Simulation summary

HSE06 predicts that the (10-11) surface of ScInO (#166) (slab thickness = 11.8 Å) (remark: doubtful: it includes the strain energy of another functional's geometry) has a surface energy σ of 0.77 J/m^2.
PET-OMat-S (machine-learned potential) gives La8P4SeS2 (#12) a heat of formation of -1.73 eV atom⁻¹.
r²SCAN gives the neutral Hf_Sb defect (next to 3 Hf and 3 Zr) in HfZr3Sb2P2 (#156) (32-atom simulation cell) an avg. 1NN radial relaxation around the defect (+ outward, − inward) of 0.062 angstrom and a maximum change in position of a host atom of 0.066 angstrom.
WC gives a film, in (110) orientation, of TaPt (film thickness ca. 9 Å, Miller–Bravais indices {11-22} in the underlying hexagonal lattice) a mean density of states in a window of roughly ±0.2 eV centred on EF of 0.792 states/eV per atom.
HSE06 gives Nb5SiAs2 (I4/mcm) a theoretical band gap Eg of 0.00 eV.
PBEsol predicts that the (110) surface of RbAgC2 (#123) (slab thickness = 15.8 Å) has an ionisation energy of 5.03 eV.
PBEsol predicts that the Co_Cu defect (site 2 of 2) in Cu2NiSnO4 (#10) (25% Co substitution) has a net spin magnetic moment per cell of 6.016 Bohr magnetons and a highest spin magnetic moment among all atomic sites of 1.842 Bohr magnetons.
MACE-MPA-0 (machine-learned potential) predicts that Al8N4P2SbAs (#6) (remark: doubtful: the cell and its end members may not have kept one structure) has a formation energy referenced to the R3m phases of Al4N2PAs and Al4N2PSb of 5.681 meV/atom.
MACE-MPA-0+D3(BJ) (machine-learned potential) gives Ga2AlP2Sb (#8) a frequency of the lowest Γ-point optical mode (negative values denote imaginary frequencies) of 76.01 1/cm.
HSE06 gives the Si_C defect in Hf3NbCN2 (#107) (1 in every 5 substituted) (remark: doubtful: it includes the strain energy of another functional's geometry) a ΔE_sub of 4.30 eV.
PBEsol gives the Zn_In defect in MgZr2In (#123) (1 in every 8 substituted) a ΔE_sub of 0.60 eV.
r²SCAN predicts that LaSc2Al3 (#123) has a mean density of states in a window of roughly ±0.2 eV centred on EF of 0.487 states/eV per atom.